Simulation summary

4-layer stack of H-MoTe2 in AbA BcB CaC AbA stacking, stacking listed bottom to top, anions in uppercase, symmetric dual-gate doping, electronic temperature 300 K, fixed atomic positions by r²SCAN+rVV10 (remark: not checked against measurements) => share of the carriers on layer 3 from the bottom with 1×10¹³ holes per cm² 0.32, share of the carriers on layer 4 from the bottom with 1×10¹³ holes per cm² 0.43, share of the carriers on layer 1 from the bottom with 0.3×10¹³ holes per cm² 0.02, share of the carriers on layer 2 from the bottom with 0.3×10¹³ holes per cm² 0.15, share of the carriers on layer 3 from the bottom with 0.3×10¹³ holes per cm² 0.37, share of the carriers on layer 4 from the bottom with 0.3×10¹³ holes per cm² 0.46
4L-WSe2 in the AbA-BcB-AbA-BcB configuration, stacking listed bottom to top, anions in uppercase, symmetric dual-gate doping, electronic temperature 300 K, fixed atomic positions by rev-vdW-DF2 with spin-orbit coupling (remark: not checked against measurements) => share of the carriers on layer 3 from the bottom with 1×10¹³ holes per cm² 0.19, share of the carriers on layer 4 from the bottom with 1×10¹³ holes per cm² 0.32, share of the carriers on layer 1 from the bottom with 0.3×10¹³ holes per cm² 0.10, share of the carriers on layer 2 from the bottom with 0.3×10¹³ holes per cm² 0.40, share of the carriers on layer 3 from the bottom with 0.3×10¹³ holes per cm² 0.22, share of the carriers on layer 4 from the bottom with 0.3×10¹³ holes per cm² 0.28
4 ML MoS2 with layer sequence (AbA)(BcB)(CaC)(AbA), stacking listed bottom to top, anions in uppercase, symmetric dual-gate doping, electronic temperature 300 K, fixed atomic positions by rev-vdW-DF2 with spin-orbit coupling (remark: not checked against measurements) => share of the carriers on layer 3 from the bottom with 1×10¹³ holes per cm² 0.46, share of the carriers on layer 4 from the bottom with 1×10¹³ holes per cm² 0.21, share of the carriers on layer 1 from the bottom with 0.3×10¹³ holes per cm² 0.04, share of the carriers on layer 2 from the bottom with 0.3×10¹³ holes per cm² 0.26, share of the carriers on layer 3 from the bottom with 0.3×10¹³ holes per cm² 0.49, share of the carriers on layer 4 from the bottom with 0.3×10¹³ holes per cm² 0.20
4-layer stack of InSe in AbbA BccB AbbA BccB stacking, stacking listed bottom to top, anions in uppercase, symmetric dual-gate doping, electronic temperature 300 K, fixed atomic positions by rev-vdW-DF2 (remark: not checked against measurements) => share of the carriers on layer 3 from the bottom with 1×10¹³ holes per cm² 0.33, share of the carriers on layer 4 from the bottom with 1×10¹³ holes per cm² 0.17, share of the carriers on layer 1 from the bottom with 0.3×10¹³ holes per cm² 0.16, share of the carriers on layer 2 from the bottom with 0.3×10¹³ holes per cm² 0.33, share of the carriers on layer 3 from the bottom with 0.3×10¹³ holes per cm² 0.34, share of the carriers on layer 4 from the bottom with 0.3×10¹³ holes per cm² 0.16
4-layer stack of BN in Ab Bc Ab Bc stacking, stacking listed bottom to top, anions in uppercase, symmetric dual-gate doping, electronic temperature 300 K, fixed atomic positions by LDA (remark: not checked against measurements) => share of the carriers on layer 3 from the bottom with 1×10¹³ holes per cm² 0.32, share of the carriers on layer 4 from the bottom with 1×10¹³ holes per cm² 0.12, share of the carriers on layer 1 from the bottom with 0.3×10¹³ holes per cm² 0.56, share of the carriers on layer 2 from the bottom with 0.3×10¹³ holes per cm² 0.08, share of the carriers on layer 3 from the bottom with 0.3×10¹³ holes per cm² 0.31, share of the carriers on layer 4 from the bottom with 0.3×10¹³ holes per cm² 0.06